Calculations on Na2CrNiO4 (space group Imma) with PBE+U yield a volume of 10.4 Å³ per atom.
Calculations on Mo3FeN4 (space group P2/m) (+3% axial strain along [010] at fixed cross-section) with GGA-PBE yield a density of states within about 0.2 eV of the Fermi level of 0.608 states/eV per atom, a spin polarisation near the Fermi level of 0.42 %, a largest spin moment on one atom of 2.663 μB, an energy relative to the unstrained cell of 12.80 meV/atom and a uniaxial stress, positive in tension of 13.61 GPa.
Calculations on PbFCl (space group P6_3/mmc) (uniaxial [0001] strain of -0.5%) with GGA-PBE yield a lattice constant a of 4.261 Å, a lattice constant c of 8.346 Å, a density of 6.622 g/cm³, a mean distance to the nearest neighbour of 2.715 Å, a shortest distance from Pb to its first shell of neighbours of 2.460 Å and a longest distance from Pb to its first shell of neighbours of 2.460 Å. As measured, unstrained PbFCl (matlockite, P4/nmm) has a density of 7.12 g/cm³ (microbalance).
Calculations on AuCuO (space group Cmme) (at 1.5 GPa) with LDA (remark: doubtful: the gap is so narrow that the bands may be inverted) yield an electron effective mass of 0.70 electron masses.
Calculations on an atomically thin sheet of ordered Ta0.5Nb0.5SeSI2 (εyy = +3%, other strain components zero, y in-plane and ⊥ shortest lattice vector) with HSE06@PBE yield a theoretical smallest direct gap of 2.245 eV.
Calculations on hexagonal BN (+1% isotropic strain within the (0001) plane) with rev-vdW-DF2 yield a lattice constant a of 2.535 Å, a lattice constant c of 6.559 Å, a density of 2.258 g/cm³, a mean distance to the nearest neighbour of 1.464 Å, a shortest distance from B to its first shell of neighbours of 1.464 Å and a longest distance from B to its first shell of neighbours of 1.464 Å. Experimentally, unstrained BN (hexagonal (h-BN), P63/mmc) has a = 2.504, c = 6.666 Å. Experimentally, unstrained BN (hexagonal, P63/mmc) has a density of 2.3 g/cm³ (theoretical full density).
With PET-OMat-S (machine-learned potential), we obtain for ordered Sc0.5In0.5N (space group R-3m) a volume of 12.3 Å³ per atom.
With GGA-PBEsol, we obtain for Nb5N6 (space group P6_3/mcm) (+2% equibiaxial strain in (11-20), other strain components zero) a density of states within about 0.4 eV of the Fermi level of 0.299 states/eV per atom, an energy relative to the unstrained cell of 17.75 meV/atom and a mean in-plane stress, positive in tension of 12.83 GPa.